Computed values

Q: What does HSE06 give for the (110) surface of VNiGa [I4mm] (3.8 Å film) (remark: doubtful: it includes the strain energy of another functional's geometry)?
A: The γ$_{surf}$ is 1.84 J/m².

Task: estimate the r2SCAN result for the (110) surface of HfRhCuZn [F-43m] (10.9 Å film).
Answer: γ$_{surf}$ 1.72 J/m²